{"formula": "trigonal HgZnS2", "sg": "P3m1", "xc": "PBEsol", "θ_D from elastic constants [K]": 226.5}